With r2SCAN-D4//ωB97X-D3(BJ), we obtain for the gas-phase dissociative ionization e⁻ + ZrCl3(NEt2) → ZrCl2(NEt2)⁺ (rearranged) + Cl + 2 e⁻ (remark: not checked against measurements) a 0 K thermochemical limit for the reaction of 11.49 eV. With LAK on r2SCAN geometries, we obtain for a Zn atom (neighbours O at 1.92, 1.94, 2.05 and 2.23 Å; nearest metal Zn at 2.90 Å; 2.14 Å from the defect) at an O vacancy (charge +1; the missing O was bonded to 1 In, 1 Ga and 1 Zn; nearest metals Ga at 1.9 Å, In at 2.1 Å, Zn at 2.1 Å, Zn at 3.4 Å and Ga at 3.5 Å) in a-InGaZnO (In:Ga:Zn = 1:2:1) (remark: a learned potential made the glass; this form is never the stable one in HSE06) a spin-up minus spin-down s-electron count in the atomic PAW sphere of 0.005 electrons, an α minus β p-electron population in the atom's PAW sphere of 0.006 electrons and an atomic d spin population ρ$_d$ within the PAW radius of 0.006 electrons. Calculations on MoO2Cl2 adsorbed on a full inhibitor layer of acetic acid (bound by AcOH → C2H3O2* + ½ H2; 5.6 per nm²) on clean TiN(100) surface (supercell area of 1.78 nm²) with transition-state theory on rev-vdW-DF2//r2SCAN+rVV10 (remark: not checked against measurements; the adsorbed precursor is ionized, so this holds only at about one per cell; with estimated vibrations) yield an Arrhenius parameter E$_a$ of molecular desorption at 400 °C of 0.46 eV, a log10 of the first-order rate constant for molecular desorption in s⁻¹ at 250 °C of 12.0 and a log10 of the first-order rate constant for molecular desorption in s⁻¹ at 400 °C of 13.0. Calculations on a Ga atom (bonded to 4 O; 2.60 Å from the defect) at an O vacancy holding one H (charge +1; as H on metal; the missing O was bonded to 1 In, 1 Ga and 1 Zn; nearest metals Zn at 1.9 Å, Ga at 2.0 Å, In at 2.2 Å, Ga at 2.6 Å and Ga at 2.9 Å) in amorphous InGaZnO4 with DFT-r2SCAN (remark: not checked against measurements; a learned potential made the glass; without the cell's charged background, about 0.2 eV higher per unit of positive charge; with the core hole its sign may differ) yield a Ga 1s binding energy shift in the initial-state approximation, relative to the Ga mean in the pristine film of -0.18 eV and an initial-state Ga 1s core-level shift (CLS) from the same atom's binding energy in the pristine structure of -0.13 eV. Calculations on the scandium–lutetium neutral-atom pair in isolation (collision: head-on, energy: CM frame, electronic state: lowest found) with scalar-relativistic CCSD(T) (remark: not checked against measurements) yield a r$_{min}$(E = 1000 eV) of 0.606 angstrom. With PBE0-D3(BJ)//ωB97X-D3(BJ), we obtain for the gas-phase dissociation PH2(OSiMe3) → PH2 + OSiMe3 (remark: not checked against measurements) a D_0 of 3.80 eV. Calculations on one He atom on free-standing pristine graphene with transition-state theory on RPBE-D3(0) on r2SCAN+rVV10 geometries (remark: not checked against measurements; rough, by a factor of ten or more; no tunnelling) yield a log10 of the permeation rate per pore in s⁻¹ from the gas at 1 bar and 25 °C of -176.6 and a log10 of the permeation rate per pore in s⁻¹ from the gas at 1 bar and 400 °C of -74.7. With r2SCAN with HSE06 band edges + a hydrogenic model with r2SCAN's band mass, we obtain for H on O's site in alpha-Ga2O3 [R-3c] (in the growth that favours it most, with chemical potentials relative to the elements of -0.71 eV for H and -3.34 eV for O) (remark: not checked against measurements) a defect formation energy at the valence band maximum (q = 0) of 2.84 eV. With B3LYP-D4/C-PCM, we obtain for the initial intermediate in aqueous-phase Si–O bond breaking by HF$_2$⁻ in the Si(OSiH$_3$)(OH)$_2$–OSiH$_3$ cluster model of SiO$_2$ (3 further explicit waters, etchant at 1 mol/L, associative path; at this point: adduct) a Si–O distance to the leaving group of 1.739 angstrom, a new-bond length d(Si–F) of 1.794 angstrom and a bond angle between the newly attached and departing groups of 179 deg. Calculations on the gas-phase reaction LaCl3(thf) → LaCl3 + THF (thf: tetrahydrofuran) with r2SCAN-D4//PBE0-D3(BJ) (remark: not checked against measurements) yield a bond dissociation enthalpy at 298 K of 120.1 kJ mol⁻¹. With HSE06 ΔSCF on r2SCAN+rVV10 geometries, we obtain for an F atom (bonded to P of the surface) of reacted F2 (split into F (on P) and F (on In)) on bare InP(110) (coverage 0.68 per nm²) (remark: its lab check passed, but had no case like this; other products may be lower) a F 1s core-level binding energy (CLBE, from the surface's pre-adsorption vacuum level, aligned to one measured peak) of 690.70 eV. With HSE06 (partly with r2SCAN force constants) + T-matrix and Boltzmann transport, we obtain for Al on C's site in 3C-SiC [F-43m] (charge +1, 2 unpaired electrons, no free-carrier scattering) (remark: the same calculation in r2SCAN missed its lab check on dopants that give free carriers; the defect's scattering is probably a little low; leaves out scattering by the defect's spin or reorientation; may not be converged in the phonon mesh; rough, as its electronic state depends on the k-points) a concentration of defects at which the phonon thermal conductivity at room temperature falls by 10% of 1.5e+18 cm^-3 and a concentration of defects at which the phonon thermal conductivity at room temperature falls by 50% of 3.6e+19 cm^-3.